At the r²SCAN+rVV10 level, the (1 1 0) surface plane of Cu2O3 in Fdd2 (thickness t = 14.9 Å) shows an ionization potential (IP) of 7.2 eV. According to HSE06 hybrid DFT, Ca3NiIn3Ge2 in P-62m (remark: doubtful: it includes the strain energy of another functional's geometry) has an enthalpy of formation of -0.5 eV/atom.